Computed values

Task: estimate the r²SCAN+rVV10 result for RhPtSe₄ (C2/m).
Answer: interband ε_2 at 3 eV 16 and interband ε_2 at 5 eV 6.6

Task: estimate the DFT-r2SCAN result for Bi₃O₃S (R3̄).
Answer: interband ε_2 at 0.5 eV 12, interband ε_2 at 0.75 eV 9.9, interband ε_2 at 1 eV 13, interband ε_2 at 1.25 eV 13, interband ε_2 at 1.5 eV 6.4 and interband ε_2 at 2 eV 2.8

Q: What does DFT-r2SCAN give for CuPdGe (C2/m)?
A: The interband ε_2 at 0.5 eV is 63, the interband ε_2 at 0.75 eV is 46, the interband ε_2 at 1 eV is 45, the interband ε_2 at 1.25 eV is 39, the interband ε_2 at 1.5 eV is 28 and the interband ε_2 at 2 eV is 20.

Task: estimate the DFT-r2SCAN result for AgMgSe2 (P4/mmm).
Answer: interband ε_2 at 3 eV 0.23 and interband ε_2 at 5 eV 8.3